Task: estimate the r²SCAN result for an interstitial Zn solute atom in hydrogenated amorphous silicon carbonitride SiCN:H (21% H) (net charge +1, Fermi energy at midgap, cell average over ground-state sites) (remark: not checked against measurements; the glass is a bond-switching model; the guest binds to a flaw of the glass in some cells; charge or spin leaves the guest in some cells).
Answer: E$_{sol}$ vs. bulk Zn 0.92 eV and solution energy relative to an isolated Zn atom -0.55 eV

Task: estimate the PBEsol on r2SCAN geometries result for a single interstitial Ru atom in a-Ir$_{45}$Ta$_{55}$ (initial guess: largest voids, structure relaxed, mean across sites) (remark: not checked against measurements; a learned potential made the glass).
Answer: E$_{sol}$ vs. bulk Ru -0.08 eV and solution energy at the saddle point of the lowest-barrier hop, relative to bulk Ru 1.40 eV